| Compound | Space group | Functional | Reflectivity (450 nm) [%] | Reflectivity (550 nm) [%] | Reflectivity (633 nm) [%] | Reflectivity (650 nm) [%] |
|---|---|---|---|---|---|---|
| AgPd6Mo | P4/mmm | r2SCAN meta-GGA | 67 | 68 | 70 | 70 |
| YFeAl2 | Cmcm | r2SCAN meta-GGA | 53 | 53 | 54 | 54 |
| Bi3Pt2 | R-3c | r2SCAN+rVV10 | 59 | 62 | 66 | 67 |
| CuPdLa2As2O2 | P-4m2 | r2SCAN meta-GGA | 34 | 30 | 23 | 20 |
| Sc4Zn3Ga | R-3m | r2SCAN meta-GGA | 48 | 51 | 53 | 54 |
| Pt2Pd4Sr | I4/mmm | r2SCAN meta-GGA | 49 | 57 | 58 | 59 |
| Pt6PdSb | P4/mmm | r2SCAN meta-GGA | 60 | 64 | 66 | 66 |
| AlRuSc | Pnma | r2SCAN meta-GGA | 60 | 56 | 54 | 55 |
| AlZn5La6 | Cmmm | r2SCAN meta-GGA | 63 | 62 | 59 | 59 |
| Ca3TaNb2N6 | C2/m | r2SCAN meta-GGA | 33 | 29 | 17 | 18 |
| GaCuPd2 | Fm-3m | r2SCAN meta-GGA | 44 | 55 | 60 | 61 |
| SrCu6Si4 | P-6m2 | r2SCAN meta-GGA | 54 | 59 | 65 | 66 |
| PtLaCa2Ba | P4/mmm | r2SCAN meta-GGA | 47 | 54 | 52 | 52 |
| CrFe | P4/nmm | r2SCAN meta-GGA | 57 | 56 | 58 | 57 |
| Ru4CrTa5 | P4/mmm | r2SCAN meta-GGA | 56 | 56 | 54 | 54 |
| Hf8C4N3 | C2/m | r2SCAN meta-GGA | 36 | 46 | 49 | 49 |